{"compound": "V2TiBaO8", "space_group": "P-3m1", "system": "positive charge carriers (holes)", "method": "r²SCAN + spin-orbit coupling", "absolute Seebeck coefficient S(T = 900 K) at doping level N = 1e+18 cm⁻³ [uV/K]": 768, "absolute Seebeck coefficient S(T = 900 K) at doping level N = 1e+19 cm⁻³ [uV/K]": 570, "absolute Seebeck coefficient S(T = 900 K) at doping level N = 1e+20 cm⁻³ [uV/K]": 372, "absolute Seebeck coefficient S(T = 900 K) at doping level N = 1e+21 cm⁻³ [uV/K]": 190}